crystal & space group & system & theory & remark & result \\
\hline
gas-phase dissociative ionization e⁻ + Co(CO)2(NO)(py) → Co(CO)(NO)(py) + CO⁺ + 2 e⁻ & - & py: pyridine & PBE0-D3(BJ)//ωB97X-D3(BJ) & not checked against measurements & thermochemical onset at 0 K 15.25 eV \\
monoclinic hafnium(IV) oxide & - & vacant O site paired with an interstitial H atom (Va_{O}–H_{i}), on the O site with 3 Hf neighbours at a mean 2.08 Å, net spin 0 μB at charge +3 and 1 μB at charge +2 & r2SCAN & one charge is never the lowest (negative U); the pair isn't bound at some charges; such values missed their lab check & full width at half maximum of the emission band at 0 K for electron capture at charge +3 0.48 eV \\
reaction Si(CH3)(N(CH3)2)* → SiN(CH3)2* + CH3* on W(110) & - & - & rev-vdW-DF2 & not checked against measurements & ΔE_rxn (species adsorbed separately) -0.18 eV \\
Al3Sc & Pm-3m & Al on Sc's site at the antiphase boundary on (111), with a shift of 1/2[1-10], relative to its site in the bulk & r²SCAN (VASP) & not checked against measurements; the reference site may not be converged & site energy at 1.2 Å from the fault center with 11 Al and 1 Sc neighbors -0.821 eV; E_seg (3.5 Å from the fault midplane, coordinated by 12 Al) -0.166 eV; E_seg (5.9 Å from the fault midplane, coordinated by 12 Al) -0.034 eV; E_seg (8.3 Å from the fault midplane, coordinated by 12 Al) -0.049 eV \\
cadmium(II) telluride & - & Os substitutional on Cd (Os_{Cd}), net spin 0 μB at charge +2 and 1 μB at charge +1 & HISS & from an extrapolated curve; such barriers missed their lab check, and real ones can be far lower & ΔE_b for electron capture, q = +2 (classical, from potential energy curves along the configuration coordinate) 1.11 eV \\
elemental silicon & - & substitutional S paired with a Si vacancy (S_{Si}–Va_{Si}), in its lowest form at each charge & DD-r²SCAN & the spin is unsure & trap level E_t − E_v (0/-1) 1.00 eV; d(E_T − E_V)/dp, 0/-1 level 25 meV/GPa; d(E_C − E_T)/dp, 0/-1 level -42 meV/GPa \\
shorted MIM capacitor with a wurtzite Al0.67Sc0.33N(0001) dielectric and Pt(111) electrodes & - & 8 cation planes thick, ordered alloy with zigzag chains of the rarer cation, fcc Pt strained to fit the film, abrupt single-domain model, with Mo in place of the metal of the electrode's first plane at its top interface, at the top electrode & PBEsol on r²SCAN+rVV10 geometries & the same calculation in r2SCAN+rVV10 missed its lab check; an electrode reconstructed; includes any change in the interface's bonding & electron barrier change ΔΦ_n upon polarization switching (away from the electrode minus toward it) -0.63 eV \\
Si segregant at the N-terminated Mo(110)/WC-type TaN(0001) coincidence interface & - & most stable site, one solute atom per 1.05 nm², matched at 15:14 surface cells, rotated by 0.4°, TaN strained by 1.4% and -0.7% & r2SCAN & an idealized interface, with no sites tried inside the TaN & smallest Si-Mo spacing around the Si solute 2.63 angstrom; q_Bader of the Si solute -0.58 e; Voronoi volume V_V of solute Si 15.6 Å3 \\
amorphous In-Ga-O with In:Ga = 1:5 & - & Ga atom (bonded to 4 O at 1.85 to 1.93 Å), defect-free, quenched sample 5 & LAK on r²SCAN geometries & such values missed their lab check; a learned potential made the glass & C_Q(⁷¹Ga) 37.6 MHz \\
vanadium aluminium carbide & P63/mmc & B diffusing interstitially, in the fastest direction, within the (001) plane & r²SCAN + harmonic transition-state theory & not checked against measurements; most of the impurity would be trapped at vacancies, so a measured diffusivity would be lower & base-10 logarithm of the diffusivity D (m²/s) at 100 °C -17.5; base-10 logarithm of the diffusivity D (m²/s) at 400 °C -12.7; base-10 logarithm of the diffusivity D (m²/s) at 800 °C -10.5; diffusion E_a (local Arrhenius slope, 400 °C) 0.79 eV; log10 of the diffusion pre-exponential factor D_0 (m²/s) at 400 °C -6.8 \\
monoclinic zirconium(IV) oxide & - & Ca substitutional on Zr paired with a Cl substitutional on O (Ca_{Zr}–Cl_{O}), charge 0, spin 1/2, on the O site with 3 Zr at a mean 2.09 Å, about C1 symmetry, nucleus: Zr with 7 O at 2.07 to 2.29 Å and 1 Cl at 2.87 Å, 2.13 Å from the atom with the most spin & HSE06 & this charge is never the stable one; the isotropic part is numerically unsure by about 3 MHz; the isotropic part lacks core polarization & ⁹¹Zr Fermi contact term A_iso 7.73 MHz \\
monoclinic HfO2(001) on amorphous SiO2 & - & Si atom (bonded to 3 O at 1.62 to 1.65 Å and 1 Si at 2.32 Å; 1.3 Å from the defect's centre; 5.2 Å into the amorphous SiO2 from the interface) at an O vacancy (charge 0; 6.2 Å into the amorphous SiO2 from the interface) in a stack & HSE06 & one small model of the interface & ground-state intrinsic atomic orbital (IAO) charge on the silicon atom 1.41 e \\
gaseous Sb(OEt) & - & name: ethoxoantimony & G0W0@ωB97X-D3(BJ)//ωB97X-D3(BJ) & not checked against measurements & negative of the energy of occupied level 7 relative to vacuum, counted from the highest, degenerate levels grouped 13.4 eV; negative of the energy of occupied level 8 relative to vacuum, counted from the highest, degenerate levels grouped 13.9 eV; negative of the energy of occupied level 9 relative to vacuum, counted from the highest, degenerate levels grouped 14.2 eV; negative of the energy of occupied level 10 relative to vacuum, counted from the highest, degenerate levels grouped 14.9 eV; negative of the energy of occupied level 11 relative to vacuum, counted from the highest, degenerate levels grouped 15.4 eV; negative of the energy of occupied level 12 relative to vacuum, counted from the highest, degenerate levels grouped 16.0 eV \\
amorphous In-Zn-O with In:Zn = 2:1 & - & O atom (bonded to 3 In at 2.09 to 2.12 Å), defect-free, quenched sample 7 & r²SCAN with semicore states & such values missed their lab check; a learned potential made the glass & ¹⁷O quadrupolar coupling constant C_Q 5.69 MHz \\
V_As near the interface of Al2O3 with cation-terminated In0.5Ga0.5As(001) & - & 2.0 Å into the In0.5Ga0.5As from interface 1, the upper cation-terminated (001) face of In0.5Ga0.5As against Al2O3, at a site bonded to 2 Ga + 2 In & HSE06 & one site in one model & net spin polarization N↑ − N↓ in charge state -1 0.00 μ_B; d_min(Ga-In) across the vacancy, q = -1 2.77 angstrom \\
germanium & - & substitutional Fe (Fe_{Ge}), in its lowest form at each charge & r2SCAN & - & defect relaxation volume in charge state -2 at E_F = E_VBM 1.6 Å3; relaxation volume (charge state -2, electron reservoir at the CBM) -13.3 Å3; (dE_f/dε_∥)_min over orientations, (001) biaxial strain, tension positive, q = -2, E_F = E_VBM -19 meV/%; upper bound over defect orientations of the formation energy change per unit tensile biaxial strain in the (001) plane, charge -2, Fermi level at VBM 10 meV/%; dE_f/dε for uniaxial stress ∥ [110] (ε > 0 in tension, q = -2, E_F = E_VBM, min. over orientations) -9 meV/%; maximum strain derivative of the defect formation energy over orientations, uniaxial tension along [110], charge state -2, Fermi level at the VBM 5 meV/% \\
clean Mo(110) surface & - & band of the antisymmetric C-H stretch of CH3 bonded to C (one mode per cell) at the reacting site before the step Et* → CH2=CH2* + H* (earlier: Et is adsorbed alone), 1.1 nm² cell & r²SCAN+rVV10 & - & mean length of the bonds involved in the stretch 1.092 angstrom; longitudinal Cartesian force constant between the bonded atoms 30.5 eV/Å² \\
zircon (ZrSiO4) & - & Al substitutional on Si paired with a vacant O site (Al_{Si}–Va_{O}), charge +2, spin 1/2, about C1 symmetry, nucleus: Al with 4 O at 1.69 to 1.85 Å, part of the defect, 2.83 Å from the atom with the most spin & PBEsol on HSE06 geometries & - & ²⁷Al quadrupolar coupling constant -18.0 MHz; spin-up minus spin-down electron count in the atom's Voronoi cell -0.001 electrons \\
amorphous In-Ga-Zn oxide (In:Ga:Zn = 2:1:3) & - & O atom (bonded to 1 In and 3 Zn at 1.95 to 2.24 Å), defect-free, quenched sample 7 & LAK on r²SCAN geometries & such values missed their lab check; a learned potential made the glass & ¹⁷O quadrupolar coupling constant C_Q -1.90 MHz \\
Ge dangling bond back-bonded to three Ge atoms near the GeO2/Ge(001) interface & - & 0.9 Å into the Ge from interface 1, total charge 0, reaction: Ge• + HCl → Ge-Cl + H & LC-ωPBE & one path at one site in one model; an end point may not be fully relaxed; may include a change elsewhere in the stack; not checked against measurements & energy change from the isolated neutral dangling bond and gaseous HCl to the initial state 0.62 eV; apparent reaction barrier measured from the isolated neutral dangling bond and gaseous HCl 2.14 eV; final-state energy on the reaction path, measured from the unreacted neutral dangling bond and isolated HCl 1.54 eV; reaction energy from isolated reactants to isolated products 1.48 eV \\
amorphous In-Zn-O with In:Zn = 5:1 & - & In atom (with a share of the trapped electrons; neighbours O at 2.13, 2.14 and 2.15 Å; nearest metal Zn at 2.65 Å; 4.02 Å from the defect) at interstitial H (charge -1; as a hydroxyl; nearest metals In at 2.5 Å, In at 2.6 Å, In at 2.6 Å, In at 2.8 Å and In at 2.9 Å) & r2SCAN & not checked against measurements; a learned potential made the glass; it may ionize in a larger cell; metals trap two of the electrons, and in HSE06 such forms are almost never as stable as charge +1; without the cell's charged background, about 0.2 eV higher per unit of positive charge; with the core hole its sign may differ & initial-state In 1s core-level shift (CLS) from the mean In binding energy in the defect-free film -0.01 eV; defect-induced initial-state shift in the In 1s binding energy of the same atom -0.02 eV \\
α-aluminum(III) oxide & - & Hf substitutional on Al paired with a Hf substitutional on Al (Hf_{Al}–Hf_{Al}), charge +1, spin 1/2, about D3 symmetry, nucleus: Al with 6 O at 1.81 to 2.00 Å, 2.92 Å from the atom with the most spin, mean of 6 alike & HSE06 & the isotropic part lacks core polarization & isotropic hyperfine parameter a for ²⁷Al 3.99 MHz; axial part b of the aluminum-27 hyperfine interaction (A∥ = A_iso + 2b) 0.39 MHz \\
gallium mononitride & P63mc & zinc on the gallium sublattice at a threading edge dislocation with b = 1/3⟨11-20⟩, Burgers vector 1/3⟨11-20⟩, line along [0001], glide plane (1-100), core structure: 5/7 ring, one defect per 10.4 Å of line & HSE06 on r²SCAN geometries & the same calculation in r2SCAN missed its lab check in Si & defect–dislocation binding energy (>0 attractive), Fermi level 51% up the band gap, core charge +1, bulk charge -1 1.35 eV; E_b to the dislocation (q = +1, E_b > 0 attractive) 4.38 eV; E_b to the dislocation (q = -1, E_b > 0 attractive) 0.56 eV \\
reaction Al(N(CH3)2)2(dmap)* → Al(N(CH3)2)(dmap)* + N(CH3)2* on Al-terminated NiAl(100) & - & dmap: 1-dimethylamino-2-propoxide & r²SCAN+rVV10//rev-vdW-DF2 & the same calculation in rev-vdW-DF2 missed its lab check & barrier height from the adsorbed reactant to the transition state 0.69 eV; transition-state energy relative to the gas-phase reactant -2.86 eV \\
cyclic C(CH2)CHCHCHCH adsorbed on the Ir(100) surface & - & - & detailed balance with unit sticking on r²SCAN+rVV10//rev-vdW-DF2 & the same calculation in rev-vdW-DF2 missed its lab check on binding energies & log10 k_des (s⁻¹) at 200 °C -32.6; log10 k_des (s⁻¹) at 300 °C -23.6; log10 k_des (s⁻¹) at 400 °C -17.3 \\
single Nb atom on freestanding monolayer 1H-MoSe2 with one Mo and three adjacent Se atoms removed from the upper face & - & where it lands from above & r²SCAN+rVV10 & - & electrons lost by Nb according to Bader charge analysis 1.18 e; m_Hirshfeld(Nb) 0.20 μ_B; total magnetic moment 1 μ_B; nearest-neighbor Nb–Se distance 2.53 angstrom; nearest-neighbor Nb–Mo distance 2.72 angstrom \\
tungsten monocarbide & P-6m2 & Ga diffusion by exchange with a vacancy, on C's site, paired with a vacancy of C, rich limits set by the pure elements or spontaneous vacancies, ignoring other compounds & optB86b-vdW on r²SCAN geometries & the same calculation in r2SCAN missed its lab check; diffusion in real samples may be far faster & activation energy of diffusion with equilibrium vacancies, W-rich 4.98 eV; activation energy of diffusion with equilibrium vacancies, C-rich 5.47 eV \\
Ta4N3 & I4/mmm & interstitial W atom (W_{i}), vacancy-ordered rock-salt structure & r2SCAN & - & QTAIM atomic charge q(W) -0.20 e; μ(W) 0 μ_B; defect relaxation volume 20.2 Å3; shortest W-N interatomic distance 2.28 angstrom; shortest W-Ta interatomic distance 2.38 angstrom \\
bilayer of GaSe-type Ga2SeTe (Se-Ga-Ga-Te from the bottom) on SnSe2 in AbC BaaB stacking & - & sites lettered from the bottom, anions in capitals, strained to a common lattice & rev-vdW-DF2 with spin-orbit coupling & not checked against measurements; rough, as the gap is nearly or fully closed & energy of the valence band top at the Gamma point measured from the vacuum level above -4.791 eV; layer 1 character of the valence-band maximum (bottom layer = 1) 0.00 %; layer 2 character of the valence-band maximum (bottom layer = 1) 100 %; CBM at M vs. vacuum (top surface) -4.968 eV; contribution of layer 1 from the bottom to the conduction band minimum 98 %; contribution of layer 2 from the bottom to the conduction band minimum 2 % \\
the reaction TiI4(g) + 4 SiH3CH3(g) → TiSi2(s) + 2 SiI2(g) + 4 H2(g) + 4 CH4(g) & - & - & r²SCAN+rVV10//rev-vdW-DF2 & this method missed its lab check, putting depositions too far uphill & reaction energy (electronic) 2.06 eV; Δ_rG at 200 °C, p_i = 1 bar for every gas -0.64 eV; Δ_rG at 300 °C, p_i = 1 bar for every gas -1.19 eV; Δ_rG at 400 °C, p_i = 1 bar for every gas -1.74 eV \\
HfZrO4 & Pc & Ag on Hf's site, polar orthorhombic phase, Hf and Zr in alternate (001) planes, charge -2, spin 1/2, about C1 symmetry, nucleus: Ag with 5 O at 2.10 to 2.43 Å, part of the defect and with the most spin & PBEsol on HSE06 geometries & transition-metal guests' couplings missed their lab check; the orbital term is left out, and may be large & isotropic component of the silver-107 hyperfine tensor 59.5 MHz; silver-107 anisotropic hyperfine interaction parameter b (with A∥ = a + 2b) 30.1 MHz \\
protolytic elimination of CH4 from SiH(CH3)3 + CH3SH to form SiH(CH3)2(SCH3) in the gas phase & - & - & PBE0-D3(BJ)//ωB97X-D3(BJ) & the same calculation in ωB97M-V missed its lab check on activation energies & Δ‡H at 298 K (singlet PES, referenced to separated reactants) 195.4 kJ/mol \\